First-principles data

[r2SCAN meta-GGA] Ti-W compound Ti2W [P-3m1, no. 164], treated as non-magnetic: heat of formation = 0.02 eV atom⁻¹
[r2SCANh] ilmenite-type ZnGeO3 [R-3]: heat of formation = -1.78 eV atom⁻¹
[r2SCAN meta-GGA] F30LiNaTa4Zn4 [P2/c, no. 13]: heat of formation = -3.18 eV atom⁻¹
[r2SCAN meta-GGA] SrCdB2O5 [C2/c]: heat of formation = -2.56 eV atom⁻¹
[r2SCAN+rVV10] Li-Ru-Ga compound Li2Ru4Ga3 [I4/mmm, no. 139]: heat of formation = -0.07 eV atom⁻¹
[r2SCAN meta-GGA] ZnBePN3 [Pna21]: heat of formation = -0.82 eV atom⁻¹
[r2SCAN meta-GGA] TaAlB4 (tantalum aluminum boride) [Cmcm, no. 63], treated as non-magnetic: heat of formation = -0.38 eV atom⁻¹
[r2SCAN meta-GGA] Ag2CuHf2NaO6 [C2/m, no. 12]: heat of formation = -2.23 eV atom⁻¹
[r2SCAN meta-GGA] MnCo [Pm-3m]: heat of formation = -0.12 eV atom⁻¹
[HSE06+D3] ordered Sb2Se2.25S0.75 [P-1, no. 2]: heat of formation = -0.28 eV atom⁻¹
[r2SCAN meta-GGA] Li5TlO4 (lithium thallium oxide) [P42/nmc, no. 137]: heat of formation = -1.72 eV atom⁻¹
[r2SCAN meta-GGA] Ca2As2O7 [P41212]: heat of formation = -2.27 eV atom⁻¹
[r2SCAN+rVV10] InSbSe2 [R-3m, no. 166]: heat of formation = -0.32 eV atom⁻¹
[DFT (PBEsol)] CaNi4Al [Cmmm]: heat of formation = -0.33 eV atom⁻¹
[r2SCAN meta-GGA] Ru-Ga-Al compound Ru3Ga2Al2 [I4/mmm, no. 139]: heat of formation = -0.55 eV atom⁻¹
[r2SCAN meta-GGA] F6RbSb [R-3, no. 148]: heat of formation = -2.79 eV atom⁻¹